Simulation summary

Cu10Hg4AlGa [Cmmm] by LDA+SOC (remark: doubtful: the cell and its end members may not have kept one structure) -> ΔE_mix vs. I4/mmm Cu5Hg2Al and I4/mmm Cu5Hg2Ga 0.078 meV/atom